DFT results

formula; symmetry; theory; volume per atom [Å3/atom]
Re7W; Pmmm; SevenNet-0 (machine-learned potential); 15.2